Simulation summary

crystal, symmetry, system, method, remark, result
TiTa2W, "P4/mmm, #123", -, DFT-HSE06, -, mean density of states in a window of roughly ±0.2 eV centred on E_F 1.072 states/eV per atom; mean Fermi speed 4.824 10⁵ m/s
SnGeSi, "P-3m1, #164", "+4.5% (0001) biaxial strain, out-of-plane dimension fixed", DFT-HSE06, -, mean density of states in a window of roughly ±0.2 eV centred on E_F 0.035 states/eV per atom
Sn2AsS, "R-3m, #166", -, DFT (LDA), -, mean density of states in a window of roughly ±0.2 eV centred on E_F 0.537 states/eV per atom
Pd4CuGaAs, "P4/mmm, #123", -, HISS+SOC, doubtful, mean density of states in a window of roughly ±0.2 eV centred on E_F 0.398 states/eV per atom
Al2C, "P-3m1, #164", fixed Al2B cell, MS0, -, mean density of states in a window of roughly ±0.2 eV centred on E_F 0.360 states/eV per atom
VTi2SiC4, "P3m1, #156", -, DFT-r2SCAN, -, mean density of states in a window of roughly ±0.2 eV centred on E_F 0.412 states/eV per atom
TaNbTiN3, "Amm2, #38", -, vdW-DF3-opt1, -, mean density of states in a window of roughly ±0.2 eV centred on E_F 0.486 states/eV per atom
MgLaAg2Zn2, P-3m1, -, DFT-HSE06, -, mean density of states in a window of roughly ±0.2 eV centred on E_F 0.571 states/eV per atom
yttrium hexaboride, "Pm-3m, #221", -, DFT-PBEsol, -, mean density of states in a window of roughly ±0.2 eV centred on E_F 0.121 states/eV per atom
Zr2AuC, P63/mmc, -, DFT-PBEsol, -, mean density of states in a window of roughly ±0.2 eV centred on E_F 0.842 states/eV per atom; Hill-averaged shear modulus G_H 57.97 GPa; Young's modulus (Voigt–Reuss–Hill average) 155.0 GPa; c11 243.5 GPa; c12 105.7 GPa; c13 123.0 GPa
NbMo2Si6, "C222, #21", -1% equibiaxial strain in (001), r2SCAN+rVV10, -, mean density of states in a window of roughly ±0.2 eV centred on E_F 0.268 states/eV per atom; E_strain 3.890 meV atom⁻¹; half-trace of the in-plane stress tensor (compression negative) -4.731 GPa
TiNiCuAl, "F-43m, #216", +1% equibiaxial strain in (001), DFT-HSE06, -, mean density of states in a window of roughly ±0.2 eV centred on E_F 0.330 states/eV per atom; mean Fermi speed 4.284 10⁵ m/s; E_strain 1.408 meV atom⁻¹; half-trace of the in-plane stress tensor (compression negative) 1.709 GPa
Sn3NbS2Se3, "P3m1, #156", -, DFT-r2SCAN, -, mean density of states in a window of roughly ±0.2 eV centred on E_F 0.317 states/eV per atom
BaSrPdZn, "R3m, #160", -, DFT (LDA), -, mean density of states in a window of roughly ±0.2 eV centred on E_F 0.696 states/eV per atom
Zr3MoSi2, "Cmmm, #65", -, mBEEF, -, mean density of states in a window of roughly ±0.2 eV centred on E_F 0.673 states/eV per atom
Nb3W, "Pm-3n, #223", "[001], [110] shear strain component = +1.12%", optB86b-vdW, -, mean density of states in a window of roughly ±0.2 eV centred on E_F 1.230 states/eV per atom; E_strain -0.048 meV atom⁻¹; τ_shear -0.024 GPa